Computed values

orthorhombic In4GaAs3N2 (space group Imm2)
functional: PET-OMat-S (machine-learned potential)
longitudinal wave velocity of the polycrystalline aggregate: 4.364 km s⁻¹
transverse wave speed cT in a polycrystalline solid: 2.331 km s⁻¹
Debye temperature from elastic wave velocities: 276.3 K